Computed values

the first intermediate in the aqueous cleavage of the Si-Ge bond of Si(GeH3)(OH)2-GeH3 (a cluster model of SiGe) by HF2⁻ with NH4⁺, 3 further explicit waters, etchant at 1 mol/L, its parts already together, associative path; at this point: adduct
functional: B3LYP-D4/C-PCM
Si-Ge distance (bond to the leaving group): 2.402 Å
Si-F distance (new bond): 1.880 Å
angle between the new bond and the bond to the leaving group: 85 degrees

the gas-phase reaction Ge(NHMe)4 → Ge(NHMe)3 + NHMe
functional: a collision-limit estimate on r2SCAN-D4//PBE0-D3(BJ)
remark: not checked against measurements
log10 of an upper bound on the high-pressure rate constant in s⁻¹ (200 °C): -12.7
log10 of an upper bound on the high-pressure rate constant in s⁻¹ (300 °C): -7.0
log10 of an upper bound on the high-pressure rate constant in s⁻¹ (400 °C): -3.0

isolated F adatom on an unsupported 1T-SnSe<sub>2</sub> monolayer
functional: r2SCAN+rVV10
remark: the same atoms are lower as another defect; such values missed their lab check
transition level above valence band (0/-1): 0.82 eV
transition level below conduction band (0/-1): 0.29 eV
transition level relative to the vacuum level (0/-1): -5.52 eV

bare (111)-oriented rhodium surface, surface Rh atom (bonded to 9 Rh, and to C and Si of the adsorbate; 0.2 Å above the adsorbate-free surface's top heavy atom; one of 2 alike) beside reacted SiMe3(NHSiMe3) (split into C4H13NSi2 (on Rh) and 2 × CH3 (on Rh)), coverage = 1.01/nm2
functional: r2SCAN ΔSCF on r2SCAN+rVV10 geometries
remark: its lab check passed, but had no case like this; other products may be lower
core-level Rh 3d5/2 binding energy (from the Fermi level, calibrated to one measured line): 307.35 eV
core-level Rh 3d5/2 binding-energy shift (relative to the substrate's own line): 0.13 eV
initial-state part of the Rh 3d5/2 shift (relative to the substrate's own line): -0.23 eV
final-state (screening) part of the Rh 3d5/2 shift (relative to the substrate's own line): 0.36 eV

the gas-phase reaction Ta(OH) → Ta + OH
functional: a collision-limit estimate on PBE0-D3(BJ)
remark: not checked against measurements; spin-orbit coupling is treated only roughly
log10 of an upper bound on the high-pressure rate constant in s⁻¹ (200 °C): -33.9
log10 of an upper bound on the high-pressure rate constant in s⁻¹ (300 °C): -25.2
log10 of an upper bound on the high-pressure rate constant in s⁻¹ (400 °C): -19.1

NaCl-type MgO with 1 Be substituted for Mg per 16 formula units, (001) film clamped to the lattice of VN, space group Cm, pseudocubic axes a ≤ b, single domain at 0 K and fixed strain
functional: PBEsol
remark: the same calculation in r2SCAN+rVV10 missed its lab check; r2SCAN+rVV10 misses the rise in permittivity seen in real (Be,Mg)O films
mean static permittivity: 12.1
static permittivity normal to the film: 14.5
static permittivity along a: 10.9
static permittivity along b: 10.9
static permittivity along c: 14.5

SiH3(NMe2) adsorbed on α-cristobalite SiO2(101) with 4.9 single silanols per nm², coverage 0.61 per nm², intact
functional: r2SCAN+rVV10
net Bader charge on the adsorbate: 0.09 e
vacuum level shift on adsorption: -0.40 eV

tellurantimony (Sb<sub>2</sub>Te<sub>3</sub>), magnesium at the antimony position (Mg<sub>Sb</sub>)
functional: HSE06 + a hydrogenic model with r2SCAN's band mass
remark: an unsure finite-size correction; spin-orbit coupling matters here, and is left out; this method missed its lab check
transition level above valence band (0/-1): 0.00 eV
transition level below conduction band (0/-1): 0.43 eV

Cu [Fm-3m, cubic], vacancy (v<sub>Cu</sub>), supercell size increased to 256 sites
functional: PBEsol
remark: the same calculation in r2SCAN missed its lab check on diffusion in compounds, but not in pure metals
formation energy: 1.26 eV

w-Al<sub>0.75</sub>Sc<sub>0.25</sub>N:Y with Y at 16.7% of cation sites, (0001) film, -1% biaxial strain, Al<sub>28</sub>Sc<sub>12</sub>Y<sub>8</sub>N<sub>48</sub> SQS cell, homogeneous polarization switching via the h-BN-like structure
functional: r2SCAN+rVV10
remark: not checked against measurements
switching barrier: 295.3 meV per formula unit
energy of the reversed state relative to the start, with the dopants left in place: -2.7 meV per formula unit

amorphous multicomponent oxide with In, Ga and Zn cations in a mole ratio of 4:2:3, O atom (bonded to 3 In and 1 Ga; 2.82 Å from the defect) at an O vacancy holding two H (charge 0; as two H on metals; the missing O was bonded to 3 In and 1 Zn; nearest metals Zn at 2.1 Å, In at 2.2 Å, In at 2.3 Å, In at 2.5 Å and Zn at 3.1 Å)
functional: r2SCAN
remark: not checked against measurements; a learned potential made the glass; with the core hole its sign may differ
initial-state O 1s binding-energy shift (relative to its element's mean in the defect-free film): 0.32 eV
initial-state O 1s binding-energy shift (relative to the same atom without the defect): 0.20 eV

gas-phase reaction Zn(OH) → Zn + OH
functional: r2SCAN-D4//PBE0-D3(BJ)
remark: not checked against measurements
bond dissociation enthalpy at 298 K: 193.7 kJ/mol

polar orthorhombic (Pca21) HfO2 with Ba on 3.12% of the cation sites and compensating vacancies on 1.56% of the O sites, (001) film at -2% biaxial strain, one quasi-random Hf31BaO63 cell, uniform polarization reversal through the tetragonal structure
functional: r2SCAN
remark: not checked against measurements; the tetragonal structure is distorted
switching barrier: 98.2 meV per formula unit
energy of the reversed state relative to the start, with the dopants left in place: 59.8 meV per formula unit
spontaneous polarization (half the charge switched along c): 52.3 μC/cm²

amorphous InGaZnO4 of low density (5.24 g/cm³), O atom (bonded to 2 Ga and 1 Zn; to 2 Ga and 2 Zn without the defect; 2.44 Å from the defect) at an O vacancy holding two H (charge +2; as one H on metal and a hydroxyl; the missing O was bonded to 2 Ga and 1 Zn; nearest metals Ga at 1.7 Å, Ga at 1.9 Å, In at 4.0 Å, Ga at 4.0 Å and Zn at 4.2 Å)
functional: LAK on r2SCAN geometries
remark: such values missed their lab check; a learned potential made the glass; the sign means little, as η is near 1
quadrupole coupling C_Q of ¹⁷O: -4.07 MHz

wurtzite Ga0.75Sc0.25N with In on 2.08% of the cation sites, stress-free, one quasi-random Ga35Sc12InN48 cell
functional: r2SCAN+rVV10
remark: not checked against measurements
static permittivity perpendicular to c (at fixed strain): 10.44
static permittivity along c (at fixed strain): 12.54

gas-phase dissociative electron attachment e⁻ + GaH(OiPr) → Ga(OiPr) + H⁻
functional: PBE0-D3(BJ)//ωB97X-D3(BJ)
remark: not checked against measurements
thermochemical threshold energy at 0 K: 0.46 eV

a-AlN, reaction Al-N + HCl → Al-Cl + H-N of one molecule with one Al-N bond, one reaction site selected for a low transition state, bond length 1.85 Å, 4 N on the attacked Al, 4 Al on the leaving N, angles to that bond at N of 88°, 92° and 113°
functional: rev-vdW-DF2 on r2SCAN+rVV10 geometries
remark: the same calculation in r2SCAN+rVV10 missed its lab check on reaction energies; a learned potential made the glass; other bonds change too; the search is unsure in glasses with a metal; the molecule falls apart with no barrier; the attacked bond doesn't fully break
reaction energy (from the free gas and the empty glass, negative if favourable): -0.41 eV

unsupported (011) nanosheet comprising 8 cationic layers of orthorhombic Pca21-Hf<sub>0.5</sub>Zr<sub>0.5</sub>O<sub>2</sub>, polarization along c, alternating Hf and Zr planes, 1 F⁻ adsorbed on the positive surface and as many O replaced by F on the negative surface per 37 Å² cell
functional: one-shot HSE06 on r2SCAN+rVV10 orbitals and geometries
remark: not checked against measurements; rough, as the bare film leaves this phase
energy change from the bare film (per pair of charges put on the faces, taking up HF and giving off H2O, negative if favorable): -1.831 eV

TMA on Si(111) terminated by one F per top-layer Si atom, molecular adsorption, coverage 0.87 nm⁻²
functional: RPA@PBEsol//r2SCAN+rVV10
remark: not checked against measurements; an idealized termination; counts from the monomer, though the vapour can be largely dimers
adsorption energy (negative if bound): -0.27 eV

an adlayer of atomic Cl on Si-terminated hexagonal MoSi2(10-11), 1.07 nm² cell
functional: rev-vdW-DF2
remark: not checked against measurements
mean formation energy per adsorbate (0.9 per nm², against Cl2(g)): -2.19 eV
mean formation energy per adsorbate (3.7 per nm², against Cl2(g)): -2.01 eV

an isolated pair of neutral Pd and Tl atoms, lowest electronic state found, classical scattering by the repulsive part of the potential, by centre-of-mass energy
functional: scalar-relativistic Hartree-Fock
remark: not checked against measurements
momentum-transfer cross section (at 100 eV): 5.79 Å²
momentum-transfer cross section (at 300 eV): 3.75 Å²
momentum-transfer cross section (at 1000 eV): 2.15 Å²
momentum-transfer cross section (at 3000 eV): 1.21 Å²

gaseous Ge(NMe2)4⁺, doublet, cation of: tetrakis(dimethylamino)germane
functional: ωB97X-D3(BJ)
shortest Ge-N distance (center to ligand): 1.797 Å
longest Ge-N distance (center to ligand): 1.950 Å
smallest N-Ge-N angle: 98 degrees
largest N-Ge-N angle: 125 degrees

the gas-phase dissociative ionization e⁻ + FeOF → FeF⁺ + O + 2 e⁻
functional: PBE0-D3(BJ)//ωB97X-D3(BJ)
remark: not checked against measurements; a ground state's spin is unsure
thermochemical threshold energy at 0 K: 12.53 eV

tetragonal PbTiO<sub>3</sub> [P4mm, tetragonal], copper at the titanium position (Cu<sub>Ti</sub>)
functional: r2SCAN
remark: this charge state isn't settled
distance from the Cu atom to its nearest neighbour, O (charge +1): 1.93 Å
displacement of the Cu atom from the lattice site (charge +1): 0.10 Å
distance from the Cu atom to its nearest neighbour, O (charge -1): 1.93 Å
displacement of the Cu atom from the lattice site (charge -1): 0.04 Å
distance from the Cu atom to its nearest neighbour, O (charge -3): 2.00 Å
displacement of the Cu atom from the lattice site (charge -3): 0.28 Å

gas-phase reaction PH2(tBu) → PH + isobutane
functional: PBE0-D3(BJ)
remark: not checked against measurements
reaction enthalpy at 298 K: 194.1 kJ/mol
reaction entropy at 298 K and 1 bar: 148 J/(mol K)

gas-phase DEA channel GeH(SiH<sub>3</sub>) + e⁻ → GeH⁻ + SiH<sub>3</sub>
functional: PBE0-D3(BJ)//ωB97X-D3(BJ)
remark: not checked against measurements
thermochemical threshold energy at 0 K: 1.19 eV

RP Ca<sub>3</sub>Ti<sub>2</sub>O<sub>7</sub>, (001) film at 0% biaxial strain, space group Cmc21
functional: PBEsol
remark: not checked against measurements
strain energy relative to the stress-free cell: 3.7 meV per formula unit
mean in-plane stress (positive if tensile): 0.0 GPa

polar orthorhombic (Pca21) ZrO2 with Y on 12.5% of the cation sites, Ti on 6.25% of the cation sites and compensating vacancies on 3.12% of the O sites, stress-free, one quasi-random Zr26Y4Ti2O62 cell, single domain, axis 1 the long one and 3 along the polarization as counted from fluorite
functional: r2SCAN+rVV10
remark: not checked against measurements; the polar phase is strongly distorted
elastic constant C11: 343 GPa
elastic constant C22: 384 GPa
elastic constant C33: 379 GPa
elastic constant C23: 128 GPa
elastic constant C13: 106 GPa
elastic constant C12: 138 GPa

monoclinic HfO<sub>2</sub>, hydrogen-hydrogen pair (H<sub>i</sub>–H<sub>i</sub>), spin magnetic moments of 1 and 0 μB in charge states -1 and -2, respectively, metastable in charge state -1
functional: HSE06
remark: one charge is never the lowest (negative U); it has rearranged away from the named sites; the pair isn't bound at some charges; such values missed their lab check
emission width at 0 K (electron capture at charge -1): 0.61 eV

amorphous multicomponent oxide with In, Ga and Zn cations in a mole ratio of 1:3:2, O atom (bonded to 1 Ga and 2 Zn at 1.81 to 1.92 Å), melt-quench model no. 7, without defects
functional: LAK on r2SCAN geometries
remark: such values missed their lab check; a learned potential made the glass
quadrupole coupling C_Q of ¹⁷O: 5.42 MHz

isolated neutral He–Mg diatomic system, lowest electronic state found, unrestricted calculation
functional: scalar-relativistic Hartree-Fock
remark: unlike r2SCAN's
net number of unpaired spins (0.5 Å apart): 2

the reaction Mo(CH2CHCHCH2)* → Mo(CH2CHCHCH)* + H* on Mo(110)
functional: optB88-vdW//rev-vdW-DF2
remark: the same calculation in rev-vdW-DF2 missed its lab check
activation barrier from the adsorbed reactant: 0.70 eV